First-principles data

compound	space group	case	theory	remark	IP [eV]
Al$_6$As$_5$P	P31m, No. 157	(10-10) surface, thickness t = 6.0 Å	AM05	-	5.44
1T-PtTe$_2$	-	(10-10) surface, thickness t = 3.5 Å	r2SCAN+SOC	-	4.66
ordered In$_{0.25}$Ga$_{0.75}$Se	-	ultrathin sheet	PBEsol+D3	doubtful	5.67
HfSn$_2$S$_5$Se	Cm, No. 8	ultrathin sheet, thickness 1 layer	rev-vdW-DF2	-	6.40